Computed values

formula	symmetry	theory	result
InGa₂N₃	Cmc2₁, No. 36	HSE06	calculated VBM–CBM gap 2.0 eV
Cs₂CuNbTe₄	Fddd, No. 70	r2SCANh	ΔH_f -0.9 eV atom⁻¹
Sr₃Sc₂O₅Te	P4/mmm, No. 123	r²SCAN	G 49 GPa; modulus of elasticity 125 GPa
NaAlSi₂N₄	Pc, No. 7	r²SCAN	ΔH_f -1.2 eV atom⁻¹
Ni₈Cu₃ZnGa₂Ge₅(001)	Pm, No. 6	r²SCAN	H adsorption energy (r2SCAN) -0.55 eV; energy of adsorption of CH₃ (r²SCAN meta-GGA) 0.56 eV; ΔE(H*) − ΔE(CH₃*) computed with r2SCAN -1.11 eV
Ag₄Cd₂Al₃	R3m, No. 160	r²SCAN	G 38 GPa; modulus of elasticity 101 GPa
CoPt₂	P6₃/mmc, No. 194	r²SCAN	ΔH_f -0.1 eV atom⁻¹
pyrochlore Y₂V₂O₇	-	r2SCAN+U	V/N 11 A^3/atom